Simulation summary

According to DFT (PBEsol), PTO (PbTiO₃) (P4mm, no. 99) (+2% biaxial strain in the (001) plane) (remark: without LO-TO splitting) has a highest phonon wavenumber at q = 0 (without LO–TO splitting) of 602 1/cm. In the lab, unstrained PbTiO3 (tetragonal, P4mm) shows a highest zone-centre phonon of 794 cm⁻¹ (single crystal, A1(LO3) mode, Raman).
At the DFT (PBEsol) level, lanthanum yttrium oxide (LaYO₃) (P3m1, no. 156) (at 3 GPa) (remark: without LO-TO splitting) shows a highest phonon wavenumber at q = 0 (without LO–TO splitting) of 502 1/cm.
At the DFT (PBEsol) level, TaVCN (P-6m2, no. 187) (remark: without LO-TO splitting) shows a highest phonon wavenumber at q = 0 (without LO–TO splitting) of 751 1/cm.
At the SevenNet-l3i5 (machine-learned potential) level, TaRuCo2 (P4/mmm) (remark: without LO-TO splitting) shows a highest phonon wavenumber at q = 0 (without LO–TO splitting) of 222 1/cm.